DFT results

HfO2(001) (monoclinic, clean surface), surface Hf atom (bonded to 5 O, and to O of the adsorbate; 0.9 Å below the adsorbate-free surface's top heavy atom; one of 2 alike) beside reacted H2O (split into OH (on Hf) and H (on O)), surface coverage 0.95 nm⁻² by HSE06 ΔSCF on r2SCAN+rVV10 geometries (remark: its lab check passed, but had no case like this; the surface is metastable, as it has a lower form; its calibration, in a metal, may not carry over; other products may be lower; less sure for a transition metal in a compound) => Hf 4f7/2 XPS peak position on a binding-energy scale zeroed at the adsorbate-free surface's vacuum level and calibrated with one measured line 22.01 eV